the Co-Ag-Sn compound CoAgSn₄ [P4/mmm, No. 123] was studied in PBEsol, where its DOS within ~0.2 eV of E_F equals 0.554 states/eV per atom, its Drude plasma energy ħω_p averaged over directions equals 5.076 eV, its Drude ħω_p (ab-plane component) equals 5.060 eV, its intraband plasma frequency ω_p (E ∥ c) equals 5.108 eV, its orientation-averaged ρλ product equals 13.31 10⁻¹⁶ Ω m² and its product of resistivity and electron mean free path in the ab plane equals 14.16 10⁻¹⁶ Ω m².
MgMnC2O6 [R-3] (-1.5% biaxial strain in the (10-10) plane, other dimensions held) was studied in PET-OMat-S (machine-learned potential) (remark: without LO-TO splitting), where its maximum zone-center phonon frequency (no LO-TO splitting) equals 1422 cm-1.